{"formula": "BaYAgSe3 (barium yttrium silver selenide)", "sg": "Cmcm", "case": "F-for-Se substitution, site 8f at 0 0.36 0.05", "xc": "HSE06", "remark": "further charges may be stable", "transition level above valence band (+1/-1) [eV]": 2.02, "transition level below conduction band (+1/-1) [eV]": 0.05}
{"formula": "BaNi2(PO4)2", "sg": "R-3", "case": "(01-15) surface, top layer O, then O", "xc": "r²SCAN+U", "moment within spheres of topmost atoms (Ni) [μB]": 1.63}
{"formula": "10H-zinc sulphide", "sg": "P63mc", "case": "P-for-S substitution, site 2b at 1/3 2/3 0.88, in the growth that favours it most", "xc": "r²SCAN with HSE06 band edges", "formation energy with Fermi level in mid gap [eV]": 0.64}
{"formula": "cuspidine (Ca4Si2O7F2)", "case": "H interstitial, in the growth that favours it most", "xc": "r²SCAN with HSE06 band edges", "formation energy with Fermi level at valence band top (charge +1) [eV]": -2.04, "formation energy with Fermi level at valence band top (charge 0) [eV]": 3.09, "formation energy with Fermi level at valence band top (charge -1) [eV]": 6.29}
{"formula": "rock-salt HfC", "sg": "Fm-3m", "case": "(100) surface, ending in HfC over HfC", "xc": "r2SCAN", "tensile surface stress averaged over directions [N/m]": 3.4}
{"formula": "B20 iron germanide", "case": "dilute B-for-Ge substitution", "xc": "r2SCAN", "remark": "with a chemical potential of 0.0 eV for the replaced atom", "heat of solution from its element [eV]": 1.05}
{"formula": "wakefieldite (yttrium orthovanadate)", "case": "N-for-O substitution", "xc": "r²SCAN with HSE06 band edges", "remark": "further charges may be stable", "emission width at 300 K (hole capture at charge -1) [eV]": 0.64}
{"formula": "CeReB4", "sg": "Pbam", "case": "(100) surface, ending in B (out of CeReB) over B, CeRe (out of CeReB), B, B, B, B, CeReB, B, B, CeReB and B", "xc": "r2SCAN", "tensile surface stress averaged over directions [N/m]": 2.0}
{"formula": "Li5TaO5 (lithium tantalum oxide)", "sg": "C2/m", "case": "O vacancy, site 4i at 0.16 0 0.82", "xc": "r²SCAN with HSE06 band edges", "unpaired electrons (charge +2)": 0.00, "unpaired electrons (charge +1)": 1, "unpaired electrons (charge 0)": 0.00, "unpaired electrons (charge -1)": 1}
{"formula": "Sb4O5Cl2", "sg": "P21/c", "xc": "r²SCAN+rVV10", "exfoliation energy [meV/Å²]": 33.6, "exfoliation energy [meV/atom]": 105, "exfoliation energy without relaxing the layer [meV/Å²]": 42.4}
{"formula": "scandium(III) sulfide", "sg": "C2/m", "case": "(010) surface, top layer ScS2, then Sc2S2, from the bulk band edges", "xc": "r2SCAN", "ionization energy [eV]": 5.63}
{"formula": "Ca0.75Cr0.25O", "sg": "Fm-3m", "case": "random alloy", "xc": "r2SCAN", "mixing energy [meV/atom]": 23.4, "interaction parameter [eV per shared site]": 0.250, "net spin moment [μB/atom]": 0.00, "density [g/cm³]": 3.77, "volume above Vegard's law [%]": 1.5}
{"formula": "Ag2HgSnS4", "sg": "I-42m", "case": "neutral Hg vacancy, Hg-rich", "xc": "r²SCAN+rVV10", "formation energy [eV]": 1.76}
{"formula": "Sr2ZnO3 (strontium zinc oxide)", "sg": "Pnma", "case": "Sr vacancy, site 4c at 0.22 0.25 0.95, in the growth that favours it most", "xc": "r²SCAN with HSE06 band edges", "formation energy with Fermi level at valence band top (charge +2) [eV]": 3.32, "formation energy with Fermi level at valence band top (charge +1) [eV]": 3.63, "formation energy with Fermi level at valence band top (charge -1) [eV]": 4.36, "formation energy with Fermi level at valence band top (charge -2) [eV]": 5.59}
{"formula": "CdZnSe2 (cadmium zinc selenide)", "sg": "P3m1", "case": "(10-12) surface, top layer a half layer of Zn, then CdSe, from the bulk band edges", "xc": "HSE06", "electron affinity [eV]": 4.30}
{"formula": "Ni3(BO3)2", "sg": "Pnnm", "case": "(001) surface, ending in Ni over 2 O, from the bulk band edges", "xc": "r²SCAN+U", "electron affinity [eV]": 2.43}
{"formula": "BaLa2O4", "sg": "Fd-3m", "case": "O vacancy, in the growth that favours it most", "xc": "r²SCAN with HSE06 band edges", "remark": "further charges may be stable", "formation energy with Fermi level in mid gap [eV]": -0.86}
{"formula": "Ni21Ge2B6", "sg": "Fm-3m", "xc": "r2SCAN", "magnetisation [T]": 0.055, "spin polarisation at Fermi level [%]": -16}
{"formula": "rock-salt PbTe", "sg": "Fm-3m", "xc": "r²SCAN+rVV10 with HSE06 band edges", "p type limit above valence band [eV]": -0.32, "n type limit below conduction band [eV]": 0.06}
{"formula": "Tm3B5O12", "sg": "Pmna", "case": "Zr on Tm's site, site 4e at 0.13 0 0", "xc": "r²SCAN with HSE06 band edges", "remark": "4f levels left out", "transition level above valence band (+1/0) [eV]": 4.91, "transition level below conduction band (+1/0) [eV]": 2.26, "transition level above valence band (0/-1) [eV]": 7.09, "transition level below conduction band (0/-1) [eV]": 0.08}
{"formula": "ferroelectric orthorhombic hafnia", "case": "N–Y defect pair (N_O–Y_Hf)", "xc": "HSE06", "net spin moment (charge +2) [μB]": 0, "net spin moment (charge +1) [μB]": 1, "net spin moment (charge 0) [μB]": 0, "net spin moment (charge -2) [μB]": 0}
{"formula": "silver mercury iodide", "sg": "P-42m", "case": "I vacancy", "xc": "HSE06", "transition level above valence band (+1/-1) [eV]": 1.19, "transition level below conduction band (+1/-1) [eV]": 0.84}
{"formula": "Tl2GeSe3", "sg": "P-1", "case": "Ge vacancy", "xc": "HSE06", "remark": "further charges may be stable", "transition level above valence band (+2/0) [eV]": 0.20, "transition level below conduction band (+2/0) [eV]": 1.39, "transition level above valence band (0/-2) [eV]": 1.01, "transition level below conduction band (0/-2) [eV]": 0.59, "transition level above valence band (-2/-4) [eV]": 1.30, "transition level below conduction band (-2/-4) [eV]": 0.29}
{"formula": "Zn2Sn2AsP3", "sg": "C2", "case": "C on As's site, in the growth that favours it most", "xc": "r²SCAN with HSE06 band edges", "formation energy with Fermi level in mid gap [eV]": 2.33}
{"formula": "Na4Ge2Se5", "sg": "P-1", "case": "(100) surface, top layer a half layer of Na, then Se and Na", "xc": "r²SCAN+rVV10", "outer atoms move out from slab middle (Na) [Å]": -0.44}
{"formula": "Ru4Al3B2 (ruthenium aluminum boride)", "sg": "P4/mmm", "case": "(110) surface, top layer B, then RuAl2", "xc": "r2SCAN", "work function [eV]": 4.93}
{"formula": "HfSnS3 (hafnium tin sulfide)", "sg": "Pnma", "case": "Sn vacancy, in the growth that favours it most", "xc": "r²SCAN+rVV10 with HSE06 band edges", "remark": "further charges may be stable", "formation energy with Fermi level at valence band top (charge +2) [eV]": 1.70, "formation energy with Fermi level at valence band top (charge 0) [eV]": 1.87, "formation energy with Fermi level at valence band top (charge -2) [eV]": 2.74}
{"formula": "zinc blende boron nitride", "case": "Be–vacancy defect pair (Be_B–V_N)", "xc": "PBE0", "remark": "Be_B–v_N(-2) has rearranged away from the named sites; v_N can rearrange into a lower defect", "binding energy (positive if they attract) (Be_B(-1) + v_N(-1) → Be_B–v_N(-2)) [eV]": 0.14}
{"formula": "TiVO3", "sg": "R-3", "case": "(0001) surface, ending in V over 3 O, from the bulk band edges", "xc": "r²SCAN+U", "ionization energy [eV]": 3.38}
{"formula": "Mg2Al2Se5 (magnesium aluminum selenide)", "sg": "P-3m1", "case": "interstitial Se", "xc": "r²SCAN+rVV10 with HSE06 band edges", "zero phonon line (electron capture at charge +1) [eV]": 1.31, "relaxation energy (electron capture at charge +1) [eV]": 0.40, "mean phonon energy (electron capture at charge +1) [meV]": 38, "classical barrier to nonradiative capture (electron capture at charge +1) [eV]": 0.51, "emission peak if radiative (electron capture at charge +1) [eV]": 0.91, "emission width at 300 K (electron capture at charge +1) [eV]": 0.37}
{"formula": "BaMn3O6 (barium manganese oxide)", "sg": "C2/m", "case": "(110) surface, top layer BaO, then 2 O", "xc": "r2SCAN", "work function [eV]": 3.65}
{"formula": "Fe2CoGa", "sg": "F-43m", "case": "(111) surface, ending in half a plane of Fe over Fe and Co", "xc": "r2SCAN", "work function [eV]": 3.95}